DFT results

At the transition-state theory on optB88-vdW//r²SCAN+rVV10 level, the reaction CF3COOH → O2CCF3* + H* (opening one of the surface's Si-O bonds) on methylated a-SiO$_2$ (SiOCH model) with 2.8 Si-CH$_3$ and 1.4 OH per nm² (1.45 nm² cell, gas at 10 Pa) (remark: r2SCAN+rVV10 missed its lab check on sticking probabilities; one patch of a glass that a learned potential made; the slab may have a lower form; with estimated vibrations) shows a log10 of the rate constant from the adsorbed state in s⁻¹ at 250 °C of -2.8.
According to transition-state theory on ωB97M-V//r²SCAN+rVV10, the reaction N-H* + SiHCl3 → N-SiCl3* + H2 on amorphous Si3N4 with 4.3 NH2 and 4.3 NH per nm² (1.16 nm² cell, gas at 10 Pa) (remark: r2SCAN+rVV10 missed its lab check on sticking probabilities; includes a surface proton's move; its edge-sharing tetrahedra may be unusually reactive; one patch of a glass that a learned potential made; other bonds change too; the slab has a lower form; with estimated vibrations) has a log10 of the rate constant from the adsorbed state in s⁻¹ at 250 °C of 2.6.